{"compound": "monoclinic Zr2AuAl2", "space_group": "C2/m", "method": "PET-OMat-S (machine-learned potential)", "bulk modulus B0 [GPa]": 113}
{"compound": "orthorhombic In3AsSSe2", "space_group": "Pmn21", "method": "SevenNet-l3i5 (machine-learned potential)", "bulk modulus B0 [GPa]": 25}
{"compound": "monoclinic MgY2Te4", "space_group": "C2/m", "method": "PBEsol", "bulk modulus B0 [GPa]": 37}
{"compound": "HfNi2Si2", "space_group": "P4/nmm", "method": "PBEsol", "bulk modulus B0 [GPa]": 193}
{"compound": "rhombohedral Fe3Ni5", "space_group": "R3m", "method": "EAM (force field)", "bulk modulus B0 [GPa]": 197}
{"compound": "orthorhombic Ba2CaNi3Sn3Ge6", "space_group": "Fmm2", "method": "SevenNet-l3i5 (machine-learned potential)", "bulk modulus B0 [GPa]": 63}
{"compound": "hexagonal CaPt3Ga2", "space_group": "P6/mmm", "method": "SevenNet-0 (machine-learned potential)", "bulk modulus B0 [GPa]": 145}
{"compound": "tetragonal Nb2MoGe2", "space_group": "P4/mbm", "method": "PET-OMat-S (machine-learned potential)", "bulk modulus B0 [GPa]": 181}
{"compound": "K2Pd3Te4", "space_group": "Fmmm", "method": "MACE-MPA-0 (machine-learned potential)", "bulk modulus B0 [GPa]": 19}
{"compound": "monoclinic CdIn2SnAsP3", "space_group": "Cm", "method": "r²SCAN", "bulk modulus B0 [GPa]": 64}
{"compound": "orthorhombic TiNi5", "space_group": "Cmmm", "method": "EAM (force field)", "bulk modulus B0 [GPa]": 158}
{"compound": "Ag2BiO3", "space_group": "Pc", "method": "SevenNet-0 (machine-learned potential)", "bulk modulus B0 [GPa]": 92}
{"compound": "orthorhombic SrCaAuN", "space_group": "Cmcm", "method": "PBEsol", "bulk modulus B0 [GPa]": 59}
{"compound": "rhombohedral CuFeSb", "space_group": "R3m", "method": "SevenNet-l3i5 (machine-learned potential)", "bulk modulus B0 [GPa]": 92}
{"compound": "monoclinic Pd5Ag7", "space_group": "C2/m", "method": "EAM (force field)", "bulk modulus B0 [GPa]": 129}
{"compound": "rhombohedral HfTi3C2N2", "space_group": "R3m", "method": "MACE-MPA-0 (machine-learned potential)", "bulk modulus B0 [GPa]": 275}
{"compound": "rhombohedral CoRh2Se3S", "space_group": "R-3m", "method": "SevenNet-0 (machine-learned potential)", "bulk modulus B0 [GPa]": 91}
{"compound": "rhombohedral Hf3S5Te", "space_group": "R3", "method": "PET-OMat-S+D3(BJ) (machine-learned potential)", "bulk modulus B0 [GPa]": 34}
{"compound": "monoclinic SnGe2Si4C3", "space_group": "Cm", "method": "PET-MAD-S 1.6 (machine-learned potential)", "bulk modulus B0 [GPa]": 124}
{"compound": "TaCo2Ni", "space_group": "I-4m2", "method": "SevenNet-0 (machine-learned potential)", "bulk modulus B0 [GPa]": 212}
{"compound": "hexagonal ScNiAl", "space_group": "P-62m", "method": "MACE-MPA-0 (machine-learned potential)", "bulk modulus B0 [GPa]": 100}
{"compound": "orthorhombic MoW3Pt4", "space_group": "Fmm2", "method": "PET-OMAD-S (machine-learned potential)", "bulk modulus B0 [GPa]": 302}
{"compound": "orthorhombic Fe2Co7Si3", "space_group": "Immm", "method": "SevenNet-0 (machine-learned potential)", "bulk modulus B0 [GPa]": 195}
{"compound": "monoclinic ZrNbIr10", "space_group": "C2/m", "method": "PBEsol", "bulk modulus B0 [GPa]": 335}
{"compound": "tetragonal ZrNi2Cu", "space_group": "I4/mmm", "method": "EAM (force field)", "bulk modulus B0 [GPa]": 124}
{"compound": "tetragonal Cs2TaBr4I2", "space_group": "I4/mmm", "method": "r²SCAN", "bulk modulus B0 [GPa]": 11}
{"compound": "cubic Ti4Rh4As3P", "space_group": "P-43m", "method": "PET-OMAD-S (machine-learned potential)", "bulk modulus B0 [GPa]": 166}
{"compound": "BaCuO4", "space_group": "P-1", "method": "PBEsol", "bulk modulus B0 [GPa]": 54}
{"compound": "orthorhombic Pd3As2", "space_group": "Ibam", "method": "PET-MAD-S 1.6 (machine-learned potential)", "bulk modulus B0 [GPa]": 136}
{"compound": "rhombohedral Pt2NiAg", "space_group": "R-3m", "method": "PBEsol", "bulk modulus B0 [GPa]": 218}
{"compound": "monoclinic Cd2SnGeP2As2", "space_group": "C2", "method": "PBEsol", "bulk modulus B0 [GPa]": 63}
{"compound": "NbPo2H", "space_group": "R3m", "method": "PET-MAD-S 1.6+D3(BJ) (machine-learned potential)", "bulk modulus B0 [GPa]": 33}